First-principles data

HSE predicts that B on Si's site next to P on Si's site in 4H-SiC (P63mc) (in its lowest form at each charge) (remark: not checked against measurements) has a relaxation volume in charge state 0 of -9.1 Å^3, a strain derivative of the formation energy in charge state 0 under tensile biaxial strain in the (001) plane of 243 meV/%, a strain derivative of the defect formation energy for uniaxial stress along [100] (tensile strain positive), charge state 0, minimum over defect orientations of 94 meV/% and a rate of change of the formation energy with uniaxial-stress tensile strain along [100], q = 0, highest value over orientations of 97 meV/%. r²SCAN predicts that Hf_Ga-H complex near the a-HfO2/a-InGaZnO4 interface (2.9 Å into the amorphous InGaZnO4 from interface 1) (remark: one site in one model; this method missed its lab check) has a d(O-H), q = +2 of 1.009 Å, an ω_e of the O-H stretch, charge state +2 of 2837 cm-1, an anharmonic O-H stretch wavenumber, charge state +2 of 2350 cm-1, a harmonic O–deuterium stretch wavenumber, q = +2 of 2066 cm-1 and an anharmonic O-D stretch wavenumber at charge state +2 of 1817 cm-1. detailed balance with unit sticking on r2SCAN+rVV10//rev-vdW-DF2 gives CO2 adsorbed on Mo(321) (remark: the same calculation in rev-vdW-DF2 missed its lab check on binding energies) a log10 k_des (s⁻¹) at 200 °C of -8.4, a log10 k_des (s⁻¹) at 300 °C of -4.1 and a log10 k_des (s⁻¹) at 400 °C of -1.1. r2SCAN+rVV10 predicts that Sr-doped polar orthorhombic Hf0.5Zr0.5O2 (Pca2₁) with Sr on 9.38% of cation sites and charge-compensating vacancies on 4.69% of O sites (stress-free, one quasi-random Zr15Hf14Sr3O61 cell, single domain, axis 1 the long one and 3 along the polarization as counted from fluorite) has a clamped-ion piezoelectric constant e33 of 0.47 C/m2, an ion-relaxation contribution to e33 of -1.74 C/m2 and a clamped-ion elastic stiffness C33 of 407 GPa. r2SCAN+rVV10//rev-vdW-DF2 gives the bond scission step MoO2N* → MoO2* + N* on the Mo/N-terminated (001) facet of β-Mo2N (remark: this method puts whole depositions too far uphill) a reaction energy at infinite separation of the adsorbed species of -0.39 eV. r2SCAN-D4//PBE0-D3(BJ) gives the gas-phase reaction Ir(CH2CHCHCH2)Cp → IrCp + CH2CHCHCH2 (remark: not checked against measurements) an enthalpy of reaction at 298 K of 450.4 kJ mol⁻¹. PBEsol ΔSCF on r2SCAN+rVV10 geometries predicts that a C atom (bonded to 2 H and 2 C; C-C 1.53 to 1.54 Å) of intact adsorbed BuPO3H2 on OH-terminated m-HfO2(-111) (terminal OH: 2.3 nm⁻², bridging OH: 2.3 nm⁻²) (coverage 0.76 per nm²) (remark: not checked against measurements; at best metastable, as a reacted form is lower) has a core-level C 1s binding-energy shift (relative to C bonded to 2 H and 2 C in gaseous BuPO3H2, 1.52 and 1.53 Å from its heavy neighbours) of -0.68 eV. r2SCAN with HSE06 band edges gives an interstitial B atom in LiNbO3-type LiTaO3 (with the pure elements as reservoirs) (remark: a lower state may be missing; not checked against measurements) an energy of defect formation with the Fermi level at the gap centre of -2.65 eV and a defect charge state q (E_F at midgap) of 3 e. r2SCAN+rVV10//rev-vdW-DF2 gives an adlayer of CH3O on Al-terminated RuAl(100) (1.07 nm² cell) (remark: not checked against measurements; the surface itself rearranges) a coverage-dependent average formation energy per adsorbate, θ = 9.3 nm⁻², relative to CH4, H2O and H2 in the gas phase of -0.07 eV. PBEsol on HSE06 geometries predicts that an As-for-Al substitution in wurtzite AlN (charge -3, spin 1/2, about C1 symmetry, nucleus: Al with 4 N at 1.84 to 1.92 Å, 2.73 Å from the atom with the most spin) (remark: this charge is never the stable one) has an e²qQ/h of ²⁷Al of -5.48 MHz and an integrated spin magnetization in the atom's Voronoi volume of 0.025 electrons. PBE0-D3(BJ) predicts that the gas-phase reaction V(OMe)4 + H2O → V(OH)(OMe)3 + MeOH (remark: not checked against measurements; the barrier from the reactants' complex may be much higher) has a ΔH‡ (298 K), one step, relative to separated reactants of 16.2 kJ mol⁻¹ and an activation entropy at 298 K and 1 bar for a single step, relative to separated reactants of -165 J/(mol K). r²SCAN predicts that B-doped 3C-SiC (F-43m) with 6.25% of the C sites substituted (3.0×10²¹ cm⁻³) (periodic array of neutral dopants, at the undoped r2SCAN lattice) (remark: not checked against measurements) has a mean Δa/a_0 (free cell) of 0.482 %, a lattice strain Δa/a_0 normalised by the number of dopant atoms per unit volume of 1.59 Å^3 and a calculated lattice-strain contribution to the doping-induced band gap change of 0.009 eV. LAK + Landauer transport predicts that the fcc Ir/MnP-type NiSi interface with (111)/(010) orientation (listed from the bottom up, matched at 13:3 surface cells, strained by up to 2.6%, each crystal's close-packed rows turned from the last one's by 3°) (remark: the same calculation in r2SCAN missed its lab check on sharp joins of pure metals; an idealized interface) has an area-specific resistance of 1.36 fΩ m², a ⟨R⟩ for electrons impinging from the bottom Ir lead of 78.7 %, an average electron reflection probability on incidence from the upper NiSi of 28.4 % and a ballistic Landauer conductance per unit area of 0.3928 ×10¹⁵ S/m². r2SCAN with spin–orbit coupling gives famatinite-type Cu3AsSe4 (r2SCAN structure) a G/A (ballistic) across (001) of 0.129 ×10¹⁵ S/m², a G/A (ballistic) across (100) of 0.147 ×10¹⁵ S/m², a G/A (ballistic) across (110) of 0.151 ×10¹⁵ S/m², a G/A (ballistic) across (101) of 0.144 ×10¹⁵ S/m² and a G/A (ballistic) across (111) of 0.149 ×10¹⁵ S/m². r2SCAN-D4/SMD//B3LYP-D4 predicts that the aqueous cleavage of the Sn-O bond of Sn(OH)3-OSi(OH)3 (a cluster model of a silicate of Sn) by water (3 further explicit waters, in pure water, hydrolysis) (remark: this method missed its lab check; no saddle was found, so a constrained structure stands in for it; includes the metal's uptake of water; the metal may hold too few waters; forms with a further bridge, which can be much lower, were left out) has a free energy change from the separate reactants to the Sn-O bond-breaking transition state at 25 °C of -11.1 kJ mol⁻¹. PBEsol on r2SCAN geometries predicts that an extra Rb atom in organosilicate glass (SiCOH) with two methyl groups to three Si (charge +1, Fermi level at mid-gap, mean over cells' lowest sites) (remark: not checked against measurements; the glass is a bond-switching model) has a dissolution energy relative to bulk Rb of -1.85 eV and a solution energy relative to a free rubidium atom of -2.68 eV. rev-vdW-DF2 gives SiFI2* → SiI2* + F* on the Si-terminated C54-TiSi2(111) surface a d(F–Si) at the transition state for the bond being cleaved of 2.13 Å, a modulus of the imaginary harmonic frequency of the transition structure on a rigid slab of 161 cm-1, a Q_ads^TS (Bader, net) of -0.85 e and a ΔE_ZPE‡ for the forward reaction of -0.03 eV. HSE predicts that self-localized holes in the peroxide configuration (q = +2) in an amorphous In-Ga-O network with 1 In to every 2 Ga (on atoms within a few Å of an O site at the top of the valence band, originally bonded to Ga at 1.95 Å, In at 2.14 Å, In at 2.23 Å) (remark: a learned potential made the glass; not checked against measurements, and a related check on crystals missed; a single hole may be bound too weakly; one site in one model) has a correlation energy U including structural relaxation of -0.48 eV. r2SCAN+rVV10 with HSE06 band edges gives an O-for-Te substitution in monoclinic As2Te3 (on the 4i site with 3 As neighbours at a mean 2.82 Å) (remark: a lower state may be missing; a charge may not be stable; a further charge may be stable; this method missed its lab check) a maximum stable charge state of 0.00 e and a lowest thermodynamically stable charge state of -2 e. B3LYP-D4/C-PCM with 12 explicit outer waters predicts that the aqueous species Hf(H3SiO4)(OH)5²⁻ (octahedral, singlet, ligand bound by 1 O, protonated at O ×3; ligand, in any protonation state: silicate) has an average Hf–O(ligand) bond length of 2.125 Å, an average Hf–OH bond length of 2.118 Å, a number of hydrogen bonds donated to outer-sphere water molecules of 5 and a no. of H-bonds accepted from outer H₂O of 10. HSE06-D3(BJ)//r2SCAN+rVV10 gives HfCl4 adsorbed on a full inhibitor layer of 1,3-diisopropylimidazol-2-ylidene (bound by IiPr + H* → C9H17N2*; 0.7 per nm²) on amorphous SiO2 with 4.1 OH per 100 Å² of surface (1.45 nm² cell) (remark: not checked against measurements; includes a rearrangement of the surface; one patch of a glass that a learned potential made; the slab has a lower form) an E_ads of the molecule (negative = bound) of -2.53 eV. GGA-PBEsol gives chlorine atom in place of aluminum at the Σ5 [001](210) symmetric tilt grain boundary in L12 Al3Sc (one solute atom per 1.12 nm²) (remark: not checked against measurements) an energy of the solute at its most stable segregation site minus that on a substitutional site in bulk Al3Sc of -1.29 eV. r2SCAN-D4//PBE0-D3(BJ) gives the gas-phase reaction NbF4(NiPr2) → NbF4 + NiPr2 (remark: not checked against measurements) a DH_298 (bond dissociation enthalpy) of 299.5 kJ mol⁻¹. optB88-vdW//rev-vdW-DF2 gives the reaction RuO(chd)* → Ru(chd)* + O* on Ru(10-11) (chd: 1,3-cyclohexadiene) (remark: the same calculation in rev-vdW-DF2 missed its lab check) a barrier height from the adsorbed reactant to the transition state of 0.37 eV. PBEsol (partly with r2SCAN force constants) + T-matrix and Boltzmann transport gives a Ta-for-Sn substitution in tetragonal rutile SnO2 (charge +1, no free-carrier scattering, 1e20 defects/cm³, 300 K, relaxation-time approximation) (remark: the same calculation in r2SCAN missed its lab check on dopants that give free carriers; the defect's scattering is probably a little low) a phonon frequency at 50% cumulative lattice thermal conductivity of 2.8 THz and a phonon MFP at 50% thermal conductivity accumulation of 55 nm. r²SCAN predicts that an In atom (neighbours O at 2.15, 2.16, 2.22, 2.33, 2.38 and 2.63 Å; H at 1.82 Å; nearest metal Ga at 3.12 Å; 1.82 Å from the defect) at an O vacancy holding one H (charge +1; as H on metal; the missing O was bonded to 2 In and 1 Ga; nearest metals In at 2.0 Å, In at 2.1 Å, Ga at 2.8 Å, In at 3.1 Å and Ga at 3.2 Å) in amorphous indium-gallium oxide (2:1 In:Ga) (remark: not checked against measurements; a learned potential made the glass; includes a lasting rearrangement of the glass; without the cell's charged background, about 0.2 eV higher per unit of positive charge; with the core hole its sign may differ) has an initial-state In 1s core-level binding energy shift relative to the In average in the defect-free film of -0.12 eV and an initial-state chemical shift of the In 1s XPS binding energy from the same atom's defect-free value of 0.25 eV. r2SCAN molecular dynamics gives a recoiling O atom in Al2O3 (corundum structure, bonded to 4 Al, 190-atom cell at 0 K, kicked about 3° off [11-20], 24° from pointing at a bonded neighbour, on a line that passes 0.2 Å from the O atom 4.8 Å ahead, one trajectory after a recoil of 42.8 eV) a potential energy increase ΔU with respect to the ideal lattice after 2.51 fs of 5.27 eV, a potential energy increase ΔU with respect to the ideal lattice after 4.18 fs of 16.37 eV, a potential energy increase ΔU with respect to the ideal lattice after 5.55 fs of 18.94 eV, a potential energy increase ΔU with respect to the ideal lattice after 8.64 fs of 11.71 eV, a potential energy increase ΔU with respect to the ideal lattice after 12.67 fs of 19.64 eV and a potential energy increase ΔU with respect to the ideal lattice after 18.28 fs of 22.30 eV. r2SCAN + Boltzmann transport with a constant mean free path gives intermetallic Sc2Ni2Sn (P4/mbm) (r2SCAN structure) (remark: this method missed its lab check; the mean Hall coefficient's sign depends on the scattering that is assumed; so anisotropic that a polycrystal's value can lie far from the mean) a 295 K ordinary Hall coeff. (low field, B along a, − for electrons, + for holes) of -0.364 ×10⁻¹⁰ m³/C, an initial slope dρ_H/dB of the ordinary Hall resistivity at 295 K for B ∥ c (negative if electron-like) of -5.18 ×10⁻¹⁰ m³/C and a direction-averaged ordinary low-field Hall coefficient R_H at 295 K (negative for electrons) of -1.97 ×10⁻¹⁰ m³/C. BEEF-vdW on rev-vdW-DF2 geometries gives an ordered monolayer of the carboxylic acid C5H10O2 (R-COOH → RCOO* + ½ H2, R = butyl) on bare (0001)-oriented cobalt surface (5.44 molecules per nm², 2 per cell) (remark: this kind of calculation missed its lab check; such changes were mostly too negative) a coating-induced work function change of -1.38 eV. a collision-limit estimate on ωB97M(2)//PBE0-D3(BJ) with Lindemann falloff gives the gas-phase reaction Al(CH3)BrCl → Al(CH3)Br + Cl (remark: not checked against measurements) a common logarithm of an upper bound to k in s⁻¹ at 300 °C, N2 bath gas at 100 Pa of -28.3. LAK with a full core hole on r2SCAN geometries gives an O atom (neighbours Ga at 1.87 Å (which has 5 O), In at 2.05 Å (5 O), In at 2.14 Å (6 O); 1.94 Å from the defect) at an O vacancy (charge +2; the missing O was bonded to 3 In; nearest metals In at 2.3 Å, In at 2.5 Å, In at 2.7 Å, In at 3.2 Å and Ga at 3.5 Å) in InGaZnO4 quenched into the amorphous state at 270 K ps⁻¹ (1 eV broadening, energy scale calibrated to ZnO's measured peak) (remark: such values missed their lab check; a learned potential made the glass) a leading-edge position of the O K-edge XAS at σ_abs = 0.25 Mb of 531.19 eV, a center of gravity of the O K-edge absorption from 528 to 548 eV of 538.76 eV, a X-ray absorption peak energy E_p (O K edge, 1st of 4 peaks) of 533.5 eV, an O K-edge NEXAFS peak energy (2nd peak out of 4) of 537.9 eV, an O K-edge XANES peak position (peak 3 of 4) of 540.5 eV and an E_peak (O K-edge XAS, peak 4 of 4) of 546.0 eV. r2SCAN (VASP) gives phosphorus replacing arsenic at the intrinsic stacking fault on the (111) plane in InAs (indium arsenide) (F-43m) (charge 0) (remark: not checked against measurements; no larger than its uncertainty) a change in the fault energy per 1% of sites (of the As sites, estimated for a dilute random solution) of -0.1 mJ/m².